Calculated properties

GGA-PBEsol run on Al8PAs3Sb4 [Pm], v_Sb^{0} (site 4 of 4), 32-site supercell (remark: doubtful) finished: M_tot per cell = 0.325 μ_B, largest local spin magnetic moment μ_spin = 0.035 μ_B
AM05 run on chalcopyrite copper aluminium ditelluride, Nb_Cu, 1/8 substitution finished: M_tot per cell = 3.993 μ_B, largest local spin magnetic moment μ_spin = 2.276 μ_B
r²SCAN run on MgIn2GeO6 [R3], Mg_In^{0} (site 1 of 2), 40-site supercell finished: M_tot per cell = 1 μ_B, largest local spin magnetic moment μ_spin = 0.109 μ_B
GAM run on BaCaZnTe3 [Cmcm], neutral Zn vacancy, 36-atom cell (remark: doubtful: the moment doesn't fit the electron count, so bands are partly filled on this k-mesh) finished: M_tot per cell = 1.068 μ_B, largest local spin magnetic moment μ_spin = 0.194 μ_B
DD-PBE0 run on Cd5HgS2Se4 [P3], Au substituting for Cd (next to 1 S and 3 Se), 1 in 15 finished: M_tot per cell = 1 μ_B, largest local spin magnetic moment μ_spin = 0.190 μ_B
rVV10 run on Ni5GeS2 [I4/mmm], O_S, 1/8 substitution (remark: doubtful) finished: M_tot per cell = 0.421 μ_B
GGA-PBEsol run on HfSi2C3 [P3m1], Ta_Si (site 3 of 4), 1/16 substitution finished: M_tot per cell = 1 μ_B
GGA-PBEsol run on CdZn2Te3 [P3m1], v_Zn^{0} (site 4 of 4), 36-site supercell (remark: doubtful: the moment doesn't fit the electron count, so bands are partly filled on this k-mesh) finished: M_tot per cell = 0.584 μ_B, largest local spin magnetic moment μ_spin = 0.060 μ_B